Formula & Symmetry & Case & Method & Remark & Result \\
\hline
gaseous Bi(OtBu)3 & - & name: tris(tert-butoxo)bismuth & binary-encounter-Bethe (BEB) theory on Hartree-Fock orbitals with an ωB97M-V threshold & not checked against measurements & σ$_{ion}$ (total, electron impact, 10 eV) 0.168 Å²; σ$_{ion}$ (total, electron impact, 12 eV) 0.684 Å²; σ$_{ion}$ (total, electron impact, 15 eV) 3.34 Å²; σ$_{ion}$ (total, electron impact, 20 eV) 11.7 Å²; σ$_{ion}$ (total, electron impact, 30 eV) 24.7 Å²; σ$_{ion}$ (total, electron impact, 50 eV) 36.3 Å² \\
gas-phase dissociative ionization e⁻ + RhMe(CO)2 → Rh(CO)2⁺ + CH3 + 2 e⁻ & - & - & ωB97M-V//ωB97X-D3(BJ) & not checked against measurements; a ground state's spin is unsure & minimum energy thermochemically required for the reaction at 0 K 9.94 eV \\
amorphous SiO2 & - & one CO molecule, at one cell's lowest site, centred 3.34 Å from the nearest atom of the undisturbed glass, closest contact C to O 3.23 Å, at rest & r²SCAN+rVV10 & a learned potential made the glass & q$_{Bader}$(molecule) 0.00 e; molecular bond length 1.137 Å; largest atomic displacement u$_{max}$ (glass atoms only) 0.03 Å; glass strain energy 0.00 eV \\
monolayer of SnSe isostructural with SnS & - & relaxed from an initially polar configuration at a biaxial strain of +2% & r²SCAN+rVV10 & not checked against measurements & calculated band gap E$_g$ 1.58 eV \\
adsorbed TaF$_5$ on Si-terminated TaSi$_2$(10$\bar{1}$2) & - & - & optB88-vdW//rev-vdW-DF2 & the same calculation in rev-vdW-DF2 missed its lab check on binding energies & ΔG of adsorption at 200 °C and a pressure of 10 Pa, harmonic adsorbate model 0.38 eV; ΔG of adsorption at 300 °C and a pressure of 10 Pa, harmonic adsorbate model 0.62 eV; ΔG of adsorption at 400 °C and a pressure of 10 Pa, harmonic adsorbate model 0.86 eV \\
Mo(110) (clean surface) & - & C atom (bonded to 2 O and C, and to Mo of the surface) of intact adsorbed tBuCOOH, surface concentration Γ = 0.89 nm⁻² & RPBE ΔSCF on r²SCAN+rVV10 geometries & not checked against measurements & core-level C 1s binding-energy shift (relative to C bonded to 2 O and C in gaseous tBuCOOH, after adding the adsorbate-free surface's work function) -3.44 eV \\
HfO$_2$($\bar{1}$11) (monoclinic, hydroxylated, 2.3 terminal OH nm⁻² + 2.3 bridging OH nm⁻²) & - & O atom (in CO2; bonded to C, and to Hf of the surface; one of 2 alike) of reacted CO2 (turned into CHO3 (with OH from the slab, on Hf)), surface concentration Γ = 0.76 nm⁻² & HSE06 ΔSCF on r²SCAN+rVV10 geometries & its lab check passed, but had no case like this; other products may be lower & O 1s core-level binding energy (CLBE, from the surface's pre-adsorption vacuum level, aligned to one measured peak) 537.35 eV; O 1s core-level shift with respect to the substrate line 2.15 eV \\
TaCl(NH$_2$)⁻ + Cl dissociation channel of electron attachment to an isolated TaCl$_2$(NH$_2$) molecule & - & - & ωB97M-V//ωB97X-D3(BJ) & not checked against measurements; a ground state's spin is unsure; spin-contaminated & minimum energy thermochemically required for the reaction at 0 K 4.02 eV \\
Ta-on-Mo substitutional defect in suspended monolayer 2H-MoS$_2$ subjected to 2% equibiaxial tension & - & - & HSE & such sites, shapes and spins missed their lab check & N_↑ − N_↓ (q = -1) 0.0 μB; minimum Ta–S distance for defect charge -1 2.45 Å; Bader charge on Ta (q = -1) 1.91 e \\
first-order saddle point on the gas-phase potential energy surface for SiCl$_3$(CH$_2$CH$_2$CH$_3$) + Si(NH$_2$)$_4$ → Si(NH$_2$)$_3$(NHSiCl$_2$(CH$_2$CH$_2$CH$_3$)) + HCl & - & singlet path, step 2 of 2; second reactant: a molecular model of an amino group; surface modeled: silicon nitride & ωB97X-D3(BJ) & - & Si–Cl distance (bond broken in the reaction) 3.80 Å; bond order (Mayer) of the Si–Cl bond broken on going from reactants to products 0.03; H–N distance (bond broken in the reaction) 1.22 Å; bond order (Mayer) of the H–N bond broken on going from reactants to products 0.47; d(Si–N) for the bond formed by the reaction 1.77 Å; Mayer bond index of the Si-N bond that the reaction creates 1.04 \\
N on O's site in amorphous In-Ga-Zn oxide (In:Ga:Zn = 2:1:2) & - & at an O site originally bonded to Zn at 1.88 Å, Ga at 2.07 Å, In at 2.16 Å, In at 2.34 Å, Fermi level at the conduction band minimum, against ½N2 and ½O2 & r²SCAN & a learned potential made the glass; not checked against measurements, and a related check on crystals missed; one site in one model & formation energy of the defect in the +1 charge state 5.32 eV; formation energy of the defect in the -1 charge state 4.20 eV \\
pre-reaction complex of the gas-phase protolysis ScBr$_3$ + HCl → ScBr$_2$Cl + HBr & - & S = 0 & ωB97X-D3(BJ) & - & entropy change from the isolated reactants at 298 K and 1 bar -116.5 J/(mol K); Hirshfeld group charge Q of the atoms originating from the first reactant -0.27 e \\
Ge & Fd$\bar{3}$m & periodically ordered alloy containing 1 Si_Ge per 8 Ge lattice sites, neutral Ge$_7$Si supercell, space group P$\bar{4}$3m, (111)[11$\bar{2}$] shear, all other stress components relaxed & r²SCAN & on a coarse k-mesh that may miss the band edges & bandgap between the highest occupied and lowest unoccupied states at the maximum of the r2SCAN stress–strain curve (zero if the guest species contributes free carriers) 0.00 eV \\
Ni & Fm$\bar{3}$m & H interstitial (H$_{i}$), ferromagnetic, most stable site, H taken from H2 gas & r²SCAN on rescaled RPBE geometries & this functional tends to overestimate metals' moments & solution energy E$_{sol}$ excluding zero-point energy 0.23 eV; E$_{sol}$ incl. RPBE ZPE 0.23 eV \\
InGaZnO$_4$ in the amorphous state & - & O atom (neighbours Ga at 1.85 Å (which has 4 O), Zn at 2.11 Å (4 O), Zn at 2.14 Å (4 O), In at 2.17 Å (6 O)), defect-free, melt-quenched sample 2 & HSE06 ΔSCF on r²SCAN geometries & not checked against measurements; a learned potential made the glass & O 1s BE shift vs. mean O BE of the defect-free film 0.65 eV \\
isolated neutral Br–Au atom pair & - & head-on impact, CM-frame energies, lowest electronic state obtained & scalar-relativistic ωB97M-V & not checked against measurements & closest-approach distance at 1000 eV 0.699 Å; closest-approach distance at 3000 eV 0.513 Å \\
wurtzite-type ZnO with magnesium substituted on 16.7% of the cation sites & - & (0001)-oriented film at -2% biaxial strain, single Zn$_{40}$Mg$_8$O$_{48}$ special quasirandom structure & GGA-PBEsol & the same calculation in r2SCAN+rVV10 missed its lab check & ε$_{xx}$^∞ (x ⊥ c) 4.53; ε$_∞$,∥ 4.69 \\
isolated neutral As–Cd atom pair & - & lowest-energy electronic state found & scalar-relativistic r²SCAN & - & ε$_{HOMO}$(R = 2.2 Å) -4.50 eV; ε$_{HOMO}$(R = 2.4 Å) -4.56 eV; ε$_{HOMO}$(R = 2.6 Å) -4.72 eV \\
reaction RuO(Cp)* → Ru(Cp)* + O* on Ru(10-11) & - & - & optB88-vdW//rev-vdW-DF2 & this method puts whole depositions too far uphill & ΔE$_{rxn}$ (species adsorbed separately) -0.54 eV \\
surface reaction CH$_3$CO_ads → CH$_3$C_ads + O_ads on single-crystal W(110) & - & - & optB88-vdW//rev-vdW-DF2 & the same calculation in rev-vdW-DF2 missed its lab check & barrier height from the adsorbed reactant to the transition state 0.13 eV \\
4H-SiC & P6$_3$mc & Mn incorporated on the Si sublattice (Mn$_{Si}$), 4H polytype, quasi-cubic (k) Si site, charge -2, 5 unpaired electrons, no free-carrier scattering, 1e20 defects/cm³, 300 K, relaxation-time approximation & HSE06 (partly with r²SCAN force constants) + T-matrix and Boltzmann transport & the same calculation in r2SCAN missed its lab check on dopants that give free carriers; the defect's scattering is probably a little low; leaves out scattering by the defect's spin or reorientation & frequency at which the cumulative κ$_L$ reaches 50% of its total 2.6 THz; MFP at the 50% point of the phonon thermal conductivity accumulation function 1800 nm \\
methyl-terminated OSG (SiCOH) with Me/Si ≈ 0.67 (Si$_{27}$C$_{18}$O$_{45}$H$_{54}$ cell) & - & reaction Si-CH3 + H2 → Si-H + CH4 of one molecule with one Si-CH3 bond, one representative site, d(Si–C) = 1.83 Å, attacked Si bound to 3 O + 1 C, leaving C to 3 H + 1 Si, ∠Si–C–X = 109°, 111°, 112° & r²SCAN+rVV10 & the glass is a bond-switching model & ZPE correction to the energy of the unreacted molecule next to the bond (relative to the free gas and bare glass) 0.05 eV; zero-point energy correction to the energy of reaction (from the gas-phase molecule and the empty glass, with the by-product released as free gas) 0.18 eV \\
wurtzite AlN with 16.7% Mg and 16.7% Ge on the cation sublattice & - & zero pressure, one Al$_{32}$Mg$_8$Ge$_8$N$_{48}$ SQS & r²SCAN+rVV10 & - & average Z*$_{Born}$(N) for directions perpendicular to c -2.51 e; mean BEC of N along c -2.65 e \\
the reaction NH2NH* → NHNH* + H* on Rh(111) precovered with 11.9 F per nm² & - & 1.01 nm² cell & r²SCAN+rVV10//rev-vdW-DF2 & not checked against measurements; the slab's lower magnetic state isn't used & ΔE$_{rxn}$ (species adsorbed separately) 1.30 eV \\